Computed values

| compound | space group | functional | E_f [eV atom⁻¹] |
|---|---|---|---|
| PdPt4Ni3 | I4/mmm, no. 139 | DFT-PBEsol | -0.06 |